First-principles data

Formula, Space group, System, Method, Remark, Result
Ge-doped monoclinic Hf₀.₅Zr₀.₅O₂ (P21/c) with 6.25% of cation sites doped and uncompensated O vacancies on 1.56% of O sites, -, "zero stress, one Hf₁₅Zr₁₅Ge₂O₆₃ special quasirandom structure (SQS)", r²SCAN+rVV10, not checked against measurements, "min(a_pc, b_pc, c_pc) 5.101 angstrom; intermediate edge length of the pseudocubic cell 5.186 angstrom; longest pseudocubic lattice constant 5.296 angstrom"
Ti-doped monoclinic HfO₂ (P21/c) with 6.25% of cation sites substituted, -, "coherent with the (001) plane of the polar phase at +3% biaxial strain, in its own most stable orientation, one SQS supercell (Hf₃₀Ti₂O₆₄)", r2SCAN, not checked against measurements, calculated E_g (counting any defect levels) 3.40 eV
amorphous SiO₂ with 4.1 OH/nm², -, "band of the O-H stretch of hydrogen-bonded OH bonded to Si (the lower in wavenumber of 2 such; one mode per cell) at the reacting site before the step O-H* + SiMe2(NMe2)2 → O-SiMe(NMe2)2* + CH4, 1.5 nm² per periodic cell", rev-vdW-DF2, "not checked against measurements; one small patch, and a learned potential made the glass", absolute IR intensity A per cell (E-field perpendicular to the surface) 0.0 km/mol
the gas-phase dissociative ionization e⁻ + RuF2(CO) → RuF(CO) + F⁺ + 2 e⁻, -, -, PBE0-D3(BJ)//ωB97X-D3(BJ), not checked against measurements, thermochemical threshold at 0 K 21.61 eV
elementary step Mo(N(CH₃)₂)4* → Mo(CH₃NCH₂)(N(CH₃)₂)3* + H* on the O-covered Mo(110) surface (11.4 O atoms nm⁻²), -, slab cell with a surface area of 1.75 nm², harmonic transition-state theory on optB88-vdW//rev-vdW-DF2, "the same calculation in rev-vdW-DF2 missed its lab check on clean surfaces' barriers; the layer has a lower arrangement that the search missed; any barrier to entering the layer is left out; may be too fast, as any rise to the separated fragments isn't counted", "log10 γ (reaction probability per gas-phase collision with the surface, no blocking by the layer, 300 °C) 0.0"
amorphous InGaZnO₄, -, "O atom (bonded to 2 In, 1 Ga and 1 Zn; 3.59 Å from the defect) at interstitial H (charge -1; as a hydroxyl; nearest metals Ga at 2.5 Å, Ga at 2.7 Å, In at 2.8 Å, Ga at 3.2 Å and Zn at 3.2 Å)", HSE06 on r²SCAN geometries, "such values missed their lab check; a learned potential made the glass; it may ionize in a larger cell; metals trap two of the electrons, and in HSE06 such forms are almost never as stable as charge +1; includes a lasting rearrangement of the glass", ¹⁷O quadrupolar coupling constant C_Q 2.75 MHz
amorphous In-Ga-Zn-O (In:Ga:Zn = 3:1:2), -, "O atom (neighbours In at 2.08 Å (which has 6 O), In at 2.10 Å (5 O), In at 2.10 Å (5 O)), no defects, quench #4, broadening = 1 eV, energy calibrated to expt. ZnO peak", r²SCAN with half a core hole, such values missed their lab check; a learned potential made the glass, "X-ray absorption onset E_onset at the O K edge (0.25 Mb criterion) 530.73 eV; O K-edge XAS centroid (528–548 eV) 538.48 eV; X-ray absorption peak energy E_p (O K edge, 1st of 3 peaks) 532.3 eV; O K-edge NEXAFS peak energy (2nd peak out of 3) 535.1 eV; position of the 3rd of 3 oxygen K-edge X-ray absorption peaks 539.6 eV"
gaseous ZnH(SiH3)⁻, -, "doublet, anion of: hydrido(silyl)zinc", ωB97X-D3(BJ), -, central atom–ligand distance d(Zn–H) 1.624 angstrom; Zn–Si separation 2.436 angstrom; θ(H–Zn–Si) 132 °
"tungsten (110) (clean starting surface, added hydrogen coverage 28.3 nm⁻²)", -, "recoil ejection of H from the surface, H recoil perpendicular to and away from the surface, outermost site, 1 H–W surface bond, cell area 0.85 nm², 0 K", r²SCAN molecular dynamics, this method missed its lab check on differences between elements' cohesive energies, threshold recoil energy 2.50 eV; threshold recoil energy / frozen-atom removal energy 1.01
reaction Ru(cyclo[CH2CHCHCHCHCH])(cymene)* → Ru(cymene)* + cyclo[CH2CHCHCHCHCH]* on Ru(0001), -, cymene: p-cymene, optB88-vdW//rev-vdW-DF2, "the same calculation in rev-vdW-DF2 missed its lab check; the barrier may be far too high, as the path may not begin at the reactant's lowest pose; no saddle, as the path falls straight to the products", "forward barrier on the proposed reaction coordinate, measured from the adsorbed reactant 0.85 eV"
"initially unpassivated, dimerized silicon (100) in the buckled p(2×2) structure, after adsorbing 5.1 chlorine atoms per nm²", -, 1.18 nm² slab cell, r²SCAN+rVV10, -, total number of ruptured back bonds in the cell 0.0
monoclinic HfO₂, P2₁/c, "F_O–Hᵢ center, O site type: 3 × Hf at mean 2.08 Å, spin polarization 1 μB at q = +1 and 0 μB at q = 0, metastable minimum used for q = 0", r2SCAN, one charge is never the lowest (negative U); such energies were too low in their lab check, E_abs for electron photoemission to the conduction band from q = 0 (vertical) 0.54 eV